DFT results

Q: What does r2SCAN give for LaMnCo2 [R-3m]?
A: The log moment slope with log volume is 0.82 and the hydrostatic bulk modulus is 67.6 GPa.